DFT results

Calculations on a Zn-on-B substitution in zinc blende boron nitride (net spin 2 μB at charge +1 and 1 μB at charge 0) with DD-r2SCAN (remark: from an extrapolated curve; such barriers missed their lab check, and real ones can be far lower) yield a classical hole trapping barrier from configuration-coordinate potential energy curves, defect charge 0 before capture of 0.01 eV.
Calculations on an F atom (bonded to C; one of 5 alike) of intact adsorbed hexafluoroacetylacetone (enol) on clean (101)-oriented anatase-type TiO2 surface (θ = 0.86 nm⁻²) with HSE06 ΔSCF on r2SCAN+rVV10 geometries (remark: not checked against measurements; at best metastable, as a reacted form is lower) yield a F 1s binding energy shift with respect to F bonded to C in Hhfac vapor, average of 5 like atoms of -0.83 eV.
With LC-ωPBE-D3(BJ)/SMD//B3LYP-D4, we obtain for HF2⁻ attack on a VO(OH)2-OVO(OH)2 cluster representing V2O5 with V–O bond rupture in aqueous medium (3 additional explicit water molecules, 1 M etchant, pathway in which the metal first binds the incoming group) (remark: this method missed its lab check; the change with temperature is unreliable; the metal has fewer neighbors than in many solids, so may react far more easily than its film; the metal may hold too few waters; ωB97M-V's barriers on metals are below measured ones; forms with a further bridge, which can be much lower, were left out) a log₁₀(k_TST/s⁻¹) per bond (80 °C, [etchant] = 1 M) of 5.7.
With PBEsol on r2SCAN geometries, we obtain for an extra Be atom in amorphous W64B20N16 (relaxed from the largest voids, mean over sites) (remark: the same calculation in r2SCAN missed its lab check; a learned potential made the glass; single hops understate the barrier to diffusion) a lowest single-hop migration barrier of 0.79 eV and a solution energy at the saddle point of the lowest-barrier hop, relative to bulk Be of 0.37 eV.
With PBE0-D3(BJ) on r2SCAN+rVV10 geometries, we obtain for the reaction La-O + HBr → La-Br + H-O of one molecule with one La-O bond in amorphous La2O3 (at one 2.46 Å bond picked as typical, with the attacked La bonded to 7 O, and the leaving O to 4 La at angles of 104°, 106° and 135° to the bond) (remark: the same calculation in r2SCAN+rVV10 missed its lab check on reaction energies; a learned potential made the glass; other bonds change too; the search is unsure in glasses with a metal; the molecule falls apart with no barrier; the attacked bond doesn't fully break; includes a lasting rearrangement of the glass) an overall reaction energy from the free gas molecule and guest-free glass to the product (negative if downhill) of -1.61 eV.
Calculations on IrCp(CO)2 adsorbed on Ir(111) precovered with 5.6 CO per nm² (1.61 nm² cell) with r2SCAN+rVV10//rev-vdW-DF2 (remark: the same calculation in rev-vdW-DF2 missed its lab check on clean surfaces; an adsorbate's ring lies on the surface, and has nearly left its metal) yield a surface binding energy of the adsorbate, Eb (negative if bound) of -3.07 eV and an adsorption energy penalty vs. the clean surface (positive = weaker binding) of 1.01 eV.
Calculations on an O atom (neighbours Ga at 1.84 Å (which has 4 O), Ga at 1.87 Å (4 O), Ga at 1.88 Å (5 O); 1.93 Å from the defect) at an O vacancy (charge +2; the missing O was bonded to 3 Ga; nearest metals Ga at 2.0 Å, Ga at 2.1 Å, Ga at 2.7 Å, Ga at 2.9 Å and Ga at 3.3 Å) in Ga-Zn-O in the amorphous phase (Ga:Zn at. ratio 5:1) with r2SCAN with half a core hole (remark: such values missed their lab check; a learned potential made the glass; includes a lasting rearrangement of the glass) yield an O K-edge absorption onset shift relative to the same atom without the defect of 0.53 eV and an O K-edge XAS centroid shift vs. the same atom in the defect-free structure of 0.14 eV.
Calculations on the F_{i}–Y_{Hf} complex in monoclinic HfO2 in P21/c (charge -2, atom: F with 2 Hf at 2.18 to 2.26 Å, 7 O at 2.32 to 2.78 Å and 1 Y at 2.43 Å, part of the defect) with r2SCAN ΔSCF (remark: such values missed their lab check, which had only other elements) yield a F 1s core-level binding energy shift relative to substitutional F on the O site in charge state +1 of -2.26 eV, a F 1s BE shift due to initial-state effects, relative to the F-on-O defect at q = +1 of -2.14 eV and a final-state relaxation contribution to the F 1s BE shift (reference: F on the O sublattice at charge +1) of -0.12 eV.
Calculations on a vacuum-separated Hf0.5Zr0.5O2 (111) slab containing 5 cation planes and constructed from the nonpolar orthorhombic structure (space group Pbcn) (orientation given in the axes of a 4.9 × 5.7 × 5.2 Å cell, Hf planes alternating with Zr planes, 1 HF per surface, in-plane cell area 48 Å²) with PBEsol on r2SCAN+rVV10 geometries (remark: not checked against measurements; the bare film is only metastable; it may have no barrier to the lower form; only metastable) yield a mean HF uptake energy per molecule, relative to the adsorbate-free film (negative if downhill) of -2.344 eV.
With LAK on r2SCAN geometries, we obtain for an H atom (neighbours In at 1.84 Å (which has 4 O), In at 2.10 Å (5 O); nearest O at 2.47 and 2.63 Å; H at 2.12 Å) at an O vacancy holding two H (charge 0; as two H on metals; the missing O was bonded to 3 In and 1 Zn; nearest metals Zn at 2.3 Å, In at 2.3 Å, In at 2.4 Å, In at 2.5 Å and In at 3.0 Å) in amorphous In-Ga-Zn-O (In:Ga:Zn = 1:3:6) (remark: such values missed their lab check, which had only other elements; a learned potential made the glass) a C_Q(²H) of 0.042 MHz and an EFG asymmetry parameter η of 0.63.
Calculations on the removal of one surface atom as Ag(g) on bare Ag(100) following fluorine adsorption, 12.0 × 10¹⁴ cm⁻² F added (1.33 nm^2 surface supercell) with rev-vdW-DF2//r2SCAN+rVV10 (remark: not checked against measurements; a rebuilt layer, which a real surface needn't reach; an upper bound) yield an E_rem, lowest value among the sites found, any ligands sourced from the surface of 3.25 eV.
Calculations on a Ga atom (neighbours O at 1.83, 1.83 and 1.84 Å; H at 1.57 Å; nearest metal In at 3.21 Å; 1.58 Å from the defect) at interstitial H (charge -1; as H on metal; nearest metals Ga at 1.6 Å, In at 2.1 Å, In at 2.6 Å, In at 3.2 Å and In at 3.5 Å) in amorphous In-Ga oxide (In:Ga = 2:1) with DFT-r2SCAN (remark: not checked against measurements; a learned potential made the glass; usually not the lowest form at this charge; without the cell's charged background, about 0.2 eV higher per unit of positive charge; with the core hole its sign may differ) yield an initial-state Ga 1s core-level binding energy shift relative to the Ga average in the defect-free film of -0.28 eV and a Ga 1s binding energy shift in the initial-state approximation, relative to the same atom without the defect of -0.20 eV.
With r2SCAN+rVV10, we obtain for a (111) superlattice of perovskite CaTiO3 and CaZrO3 (1 and 1 cation planes in turn, stress-free, space group P21/c) (remark: not checked against measurements) an avg. bond distance for Ca of 2.450 angstrom, a minimum bond length around Ca of 2.323 angstrom, an effective coordination number (ECN) of calcium of 6.9, a largest calcium shift from the ideal position of 0.29 angstrom, an avg. bond distance for Zr of 2.086 angstrom and a minimum bond length around Zr of 2.084 angstrom.
Calculations on Cu at an interstitial site near the interface between (001)-oriented silicon and its SiO2 overlayer in model 2 (2.7 Å into the Si from interface 1, bonded to 1 O + 6 Si at charge +1, bonded to 1 O + 1 Si at charge -1, Fermi level at the VBM of Si, against fcc Cu) with HISS (remark: one site in one model; a hybrid's energy for a metal is a doubtful reference; not checked against measurements) yield a defect formation energy in charge state +1 of 0.65 eV and a defect formation energy in charge state 0 of 2.06 eV.
Calculations on a Ga atom (bonded to 4 O; 3.11 Å from the defect) at interstitial H (charge -1; as a hydroxyl; nearest metals Zn at 2.3 Å, Zn at 2.4 Å, Ga at 2.6 Å, Zn at 2.8 Å and Ga at 3.1 Å) in amorphous In-Ga-Zn-O (In:Ga:Zn = 1:2:1) with LAK on r2SCAN geometries (remark: such values missed their lab check; a learned potential made the glass; metals trap two of the electrons, and in HSE06 such forms are almost never as stable as charge +1; the sign means little, as η is near 1) yield a ⁷¹Ga quadrupole coupling C_Q (eQV_zz/h) of 11.2 MHz.
Calculations on a Y atom (bonded to 15 C, and to O of the surface) of intact adsorbed Y(EtCp)3 on α-cristobalite SiO2(101) slab with single (Q3) silanols at a coverage of 4.9 nm⁻² (θ = 0.61 nm⁻²) with r2SCAN ΔSCF on r2SCAN+rVV10 geometries (remark: not checked against measurements; less sure for a transition metal in a compound) yield a core-level Y 3d5/2 binding-energy shift (relative to Y bonded to 15 C in gaseous Y(EtCp)3) of -0.25 eV, an initial-state part of the Y 3d5/2 shift (relative to Y bonded to 15 C in gaseous Y(EtCp)3) of 0.30 eV and a final-state (screening) part of the Y 3d5/2 shift (relative to Y bonded to 15 C in gaseous Y(EtCp)3) of -0.55 eV.
With r2SCAN on HSE06 geometries, we obtain for the H_{i}–Al_{Zr} complex in monoclinic ZrO2 (charge +1, spin 1/2, about C1 symmetry, nucleus: O with 3 Zr at 2.14 to 2.23 Å, with the most spin) (remark: a lower, rearranged state exists) a CQ(¹⁷O) of -10.9 MHz and a Voronoi spin population of the atom of 0.683 electrons.
With rev-vdW-DF2, we obtain for CH3C(N)NC adsorbed on the Al/Ru termination of RuAl(110) (remark: this method missed its lab check) a ΔE_form with CH4, NH3 and H2 gases as the energy reference of 3.26 eV.
With PBEsol on HSE06 geometries, we obtain for the H_{i}–C_{Ge} complex in Ge-I (at the measured lattice, charge 0, spin 1/2, about C3v symmetry, nucleus: Ge with 4 Ge at 2.44 to 2.45 Å, 7.74 Å from the atom with the most spin, mean of 3 alike) (remark: the isotropic part lacks core polarization) an isotropic hyperfine coupling A_iso of the ⁷³Ge nucleus of -5.14 MHz and a uniaxial part (A∥ − A_iso)/2 of the Ge-73 hyperfine tensor of -0.47 MHz.
Calculations on a Mo_{Si} center in zircon (ZrSiO4) (Δμi = 0 for all elements, relative to the elemental phases) with r2SCAN with HSE06 band edges (remark: not checked against measurements) yield a ΔHf (EF = E_VBM + Eg/2) of 5.08 eV and an equilibrium charge state for a mid-gap Fermi level of 1 e.
Calculations on the etch step (*Si)3CH + F(g) → (*Si)3C• + HF(g) (F• taking H) on fully H-passivated 4H-SiC(000-1) surface, with one H bonded to every outermost C atom (0.98 nm^2 surface supercell) with r2SCAN+rVV10 (remark: not checked against measurements; on the hexagonally stacked one of this polytype's two terraces) yield a net reaction energy including product desorption, relative to the separated reactants of -1.61 eV, a ΔE from separated reactants to adsorbed products, prior to desorption of -2.07 eV and an E_des of the gaseous product of 0.45 eV.
Calculations on SiH3 on Me-amd-precovered Rh(111) (2.5 Me-amd/nm²) (1.57 nm² cell, Me-amd: N,N'-dimethylacetamidinate) with rev-vdW-DF2 (remark: a bond is so stretched that an adsorbate may be little more than its pieces) yield a q_Bader(ads) of 0.60 e, an adsorption-induced work function shift Δφ of 0.01 eV and a highest-frequency harmonic mode of the adsorbate of 2043 cm-1.
With DFT (LDA), we obtain for wurtzite-structure ZnO containing 16.7 at.% lithium and 16.7 at.% gallium relative to total cations (no applied stress, one SQS realization with cell contents Zn32Li8Ga8O48) (remark: not checked against measurements) an a of 3.167 angstrom and a lattice parameter c of 5.083 angstrom.
Calculations on an O atom (neighbours Zn at 1.92 Å (which has 4 O), Zn at 1.94 Å (5 O), In at 2.12 Å (5 O), In at 2.23 Å (6 O)) in In-Zn-O in the amorphous phase (In:Zn at. ratio 1:3) (undefected host, quenched structure no. 7, broadening width 1 eV, energies corrected to reproduce the experimental peak in ZnO) with r2SCAN with half a core hole (remark: not checked against measurements; a learned potential made the glass) yield an O K-edge absorption cross section at the 1st of 2 peaks of 1.03 Mb and an O K-edge absorption cross section at the 2nd of 2 peaks of 1.13 Mb.
Calculations on an In atom (bonded to 5 O and 1 H; to 6 O without the defect; 1.97 Å from the defect) at an O vacancy holding one H (charge -1; as H on metal; the missing O was bonded to 3 In and 1 Zn; nearest metals In at 2.0 Å, In at 2.1 Å, Zn at 2.4 Å, Zn at 3.2 Å and Zn at 3.2 Å) in amorphous In-Ga-Zn-O (In:Ga:Zn = 2:1:3) with HSE06 on r2SCAN geometries (remark: such values missed their lab check, which had only other elements; a learned potential made the glass; it may ionize in a larger cell; metals trap two of the electrons, and in HSE06 such forms are almost never as stable as charge +1; includes a lasting rearrangement of the glass) yield a ¹¹⁵In quadrupole coupling C_Q (eQV_zz/h) of 120 MHz.
With PBEsol ΔSCF on r2SCAN+rVV10 geometries, we obtain for a surface Cu atom (bonded to 9 Cu, and to C of the adsorbate; 0.2 Å above the adsorbate-free surface's top heavy atom; one of 2 alike) beside the adsorbed product of the step W(CO)6 → W(CO)5* + CO* on pristine Cu(111) (θ = 1.14 nm⁻²) (remark: its lab check passed, but had no case like this; the product may have lower forms) a Cu 2p3/2 BE (vs. EF, one-point calibration to experiment) of 932.65 eV and a XPS chemical shift of Cu 2p3/2 from the substrate component of -0.16 eV.
Calculations on the reaction CH3OH* → CH3O* + H* on Ru(10-15) precovered with 2.4 Me-amd per nm² (1.69 nm² cell, Me-amd: N,N'-dimethylacetamidinate) with rev-vdW-DF2 (remark: this method missed its lab check on clean surfaces' barriers; any barrier to entering the layer is left out) yield an ETS relative to the gas-phase reactant of -0.09 eV.
Calculations on the ligand transfer F* + Al(CH3)3 → CH3* + AlF(CH3)2, which hands CH3 to the added Zn atom (originally bonded to 5 F) on (110) surface of ZnF2 with one extra ZnF2 unit (1.65 nm^2 surface supercell) with r2SCAN+rVV10 (remark: not checked against measurements) yield a reactant adsorption energy before reaction (negative means binding) of -2.16 eV.
With HSE06 (partly with r2SCAN force constants) + T-matrix and Boltzmann transport, we obtain for an Au_{Ge} center in zinc-blende Ge0.5Si0.5 in F-43m (ordered host, defect in charge state +1, excluding free-carrier scattering) (remark: the same calculation in r2SCAN missed its lab check on dopants that give free carriers; rough, as its electronic state depends on the k-points; the real, disordered material conducts heat much less well; rough, as an atom is too loosely held to be harmonic; the force constants are rough) a κ_lat(300 K) at a defect concentration of 1×10¹⁷ cm⁻³ of 126 W/mK, a lattice thermal conductivity at 300 K for a defect concentration of 1 × 10¹⁸ cm⁻³ of 105 W/mK, a lattice thermal conductivity κl (300 K, 1e19 defects/cm³) of 58.8 W/mK and a 300 K lattice thermal conductivity at a defect density of 1E20 cm-3 of 16.9 W/mK.
Calculations on the V_{Zn}–Ag_{Zn} complex in wurtzite ZnO (in the q = -1 charge state) with DFT-r2SCAN yield an avg. Bader charge (2 Zn sites, 3.4 Å from defect center) of 1.27 e, an avg. Bader charge (3 Zn sites, 3.8 Å from defect center) of 1.28 e, a Bader charge on a single Zn atom at 4.2 Å from the defect centre of 1.27 e, a Bader charge on a single Zn atom at 4.3 Å from the defect centre of 1.27 e and a Bader charge on a single O atom at 5.8 Å from the defect centre of -1.28 e.
With TASK on r2SCAN+rVV10 geometries, we obtain for a shorted capacitor of polar (Pca21) HfO2 (111) between Ru(0001) electrodes (6 cation planes thick, hcp Ru strained to fit the film, abrupt single-domain model, polarization counted from cubic fluorite, with 1 O added for each outermost cation at its top interface) (remark: not checked against measurements; such voltages were far off in lab checks, mostly with the wrong sign) a built-in voltage (ΦBn,top − ΦBn,bottom)/q at D = 0 of 0.88 V.
Calculations on gaseous Pt(OH)(hfac) (name: (hexafluoroacetylacetonato)(hydroxo)platinum) with B2GP-PLYP-D3(BJ)//ωB97X-D3(BJ) (remark: not checked against measurements) yield an ionization energy without geometry relaxation of 9.44 eV, an adiabatic IP of 8.81 eV, an electron affinity at the fixed neutral geometry of 2.14 eV, an adiabatic EA of 2.62 eV and a VDE of the anion of 3.48 eV.